Calculated properties

Task: estimate the MACE-MPA-0 (machine-learned potential) result for a (100) slab of HfNbPd [P4/nmm, no. 129] (5.1 Å film).
Answer: specific surface energy 2.06 J/m^2

Q: What does HSE give for the (110) surface of PtAu3 [Pmmm] (9.3 Å film) (remark: doubtful: it includes the strain energy of another functional's geometry)?
A: The specific surface energy is 0.99 J/m^2.

Task: estimate the HISS result for a (11-20) slab of Hf<sub>6</sub>InN [R-3, no. 148] (12.6 Å film) (remark: doubtful: it includes the strain energy of another functional's geometry).
Answer: specific surface energy 2.19 J/m^2

Q: What does MACE-MPA-0 (machine-learned potential) give for a (100) slab of MnCoSn<sub>4</sub> [I422, no. 97] (9.6 Å film)?
A: The specific surface energy is 0.73 J/m^2.

Task: estimate the HSE result for the (110) surface of CoPtNi2 [P4mm] (7.4 Å film) (remark: doubtful: it includes the strain energy of another functional's geometry).
Answer: specific surface energy 1.71 J/m^2

Task: estimate the HSE result for the (100) surface of NbNiGe [Pnma] (9.4 Å film) (remark: doubtful: it includes the strain energy of another functional's geometry).
Answer: specific surface energy 2.88 J/m^2

Q: What does LDA give for the (010) surface of MgZn3SSe3 [Cm] (8.0 Å film) (remark: doubtful: it includes the strain energy of another functional's geometry)?
A: The specific surface energy is 0.56 J/m^2.

Q: What does rMS-RPBEl give for a (110) slab of BaAg<sub>2</sub>SiSe<sub>2</sub>Te<sub>2</sub> [Fmm2, no. 42] (7.3 Å film) (remark: doubtful: it includes the strain energy of another functional's geometry)?
A: The specific surface energy is 0.07 J/m^2.

Q: What does PBEsol+SOC give for a (100) slab of TiAgIn [C2/m, no. 12] (14.3 Å film) (remark: doubtful: it includes the strain energy of another functional's geometry)?
A: The specific surface energy is 1.35 J/m^2.

Task: estimate the GGA-PBEsol result for a (010) slab of RhCoCuAl<sub>3</sub> [Amm2, no. 38] (8.3 Å film).
Answer: specific surface energy 1.68 J/m^2

Q: What does vdW-DF3-opt2 give for a (100) slab of TiRh<sub>2</sub>Sn [I4/mmm, no. 139] (8.2 Å film) (remark: doubtful: it includes the strain energy of another functional's geometry)?
A: The specific surface energy is 2.04 J/m^2.

Task: estimate the GGA-PBEsol result for a (001) slab of Sc<sub>2</sub>ZnN [Cmcm, no. 63] (8.8 Å film).
Answer: specific surface energy 1.49 J/m^2

Q: What does PET-OMat-S (machine-learned potential) give for a (100) slab of NiHfAs<sub>2</sub> [P4/nmm, no. 129] (3.8 Å film)?
A: The specific surface energy is 0.87 J/m^2.

Task: estimate the GGA-PBEsol result for a (11-20) slab of Pt<sub>2</sub>Cu<sub>3</sub>Al<sub>2</sub> [R3m, no. 160] (4.1 Å film).
Answer: specific surface energy 1.80 J/m^2

Task: estimate the HSEsol result for the (101) surface of VMo4GeSi2 [I4/mcm] (4.3 Å film) (remark: doubtful: it includes the strain energy of another functional's geometry).
Answer: specific surface energy 2.34 J/m^2

Q: What does r²SCAN give for the (11-20) surface of RbNaTeBr6 [P312] (14.7 Å film) (remark: doubtful: it includes the strain energy of another functional's geometry)?
A: The specific surface energy is 0.23 J/m^2.